Formula & System & Theory & Remark & Harmonic frequency [cm⁻¹] \\
\hline
α-cristobalite SiO$_2$(101) with a single-silanol density of 4.9 nm⁻² & band of the bend of OH bonded to Al (mixed with the symmetric Al-O stretch of OH bonded to Al; skeletal bend at Al bonded to four O; the higher in wavenumber of 2 such; one mode per cell) at the reacting site before the step Al-O-H* + HfCl4 → Al-O-HfCl3* + HCl (earlier: AlMe3 monomer binds at O-H and loses Me as CH4, then H2O replaces the grafted group's Me with OH, releasing CH4 (twice)), 1.6 nm² supercell & DFT-PBEsol & such values missed their lab check in r2SCAN+rVV10; less sure, as it couples to atoms that were held & 791 \\